transition-state theory on r2SCAN+rVV10 gives the reaction C4H12NSi* + NH3 → C4H14N2Si + H* at a full inhibitor layer of bis(dimethylamino)dimethylsilane (bound by SiMe2(NMe2)2 + H* → SiC4H12N* + C2H7N; 0.7 per nm²) on methylated a-SiO2 representing SiOCH, with surface densities of 2.8 nm⁻² for Si-CH3 and 1.4 nm⁻² for OH (cell footprint 1.45 nm², gas pressure set to 10 Pa) (remark: this method missed its lab check on layers' densities and losses; one patch of a glass that a learned potential made; the slab may have a lower form) an Arrhenius activation energy E_a with the adsorbed state as initial state, T = 250 °C of 1.49 eV, a log₁₀ of the Arrhenius prefactor for the surface reaction starting from the adsorbed state, in s⁻¹, at 250 °C of 9.6, a base-10 logarithm of the unimolecular rate constant from the adsorbed state in s⁻¹ at 250 °C of -4.8, a log10 of the rate constant of the reverse reaction in s⁻¹ at 250 °C of 2.8, an E_A (Arrhenius) for volatile product desorption at 250 °C of 0.82 eV and a log10 of the pre-exponential factor for product desorption in s⁻¹ at 250 °C of 18.6.
HSE06 ΔSCF on r2SCAN+rVV10 geometries gives a surface Si atom (bonded to 3 Si, and to Br of the adsorbate; 1.9 Å below the adsorbate-free surface's top heavy atom) beside reacted HfBr4 (split into Br3ClHf (with Cl from the slab, with no bond to the surface) and Br (on Si)) on Cl-terminated Si(100)-(2×1) (one Cl per dimer atom) (adsorbate coverage of 0.85 per nm²) (remark: its lab check passed, but had no case like this; other products may be lower) a Si 2p3/2 BE (vs. E_vac of the adsorbate-free surface, one-point calibration to experiment) of 105.86 eV and a Si 2p3/2 chemical shift referenced to the substrate's own Si 2p3/2 line of 0.79 eV.
r2SCAN predicts that a freestanding 3.07-nm-thick (111)-oriented thin film of Al3Sc [Pm-3m, cubic] (13-monolayer film, J ∥ [10-1], 300 K) (remark: not checked against measurements) has a Sharvin conductance per unit width with E_F shifted by -0.2 eV of 17.5 G₀/nm, a Sharvin conductance per unit width with E_F shifted by -0.1 eV of 15.6 G₀/nm, a Sharvin conductance per unit width with E_F shifted by +0.1 eV of 15.2 G₀/nm and a Sharvin conductance per unit width with E_F shifted by +0.2 eV of 15.4 G₀/nm.
HSE06 on r2SCAN geometries predicts that an In atom (bonded to 6 O; 2.60 Å from the defect) at interstitial H (charge -1; as a hydroxyl; nearest metals In at 2.4 Å, In at 2.6 Å, In at 2.6 Å, Ga at 2.7 Å and In at 3.0 Å) in amorphous In-Ga-Zn oxide (In:Ga:Zn = 5:1:3) (remark: such values missed their lab check, which had only other elements; a learned potential made the glass; the structure isn't a minimum in HSE06; it may ionize in a larger cell; metals trap two of the electrons, and in HSE06 such forms are almost never as stable as charge +1) has a quadrupole coupling constant C_Q of ¹¹⁵In of 208 MHz.